Simulation summary

According to AM05, HfZr2O6 [C2, monoclinic] (uniaxially strained by +2.4% along [100]) has a mean electron effective mass of 0.65 electron masses.

At the r²SCAN level, yttria (Y2O3) [P2_1/m, monoclinic] ((010) biaxial strain, ε = +0.75%) shows a mean electron effective mass of 0.98 electron masses.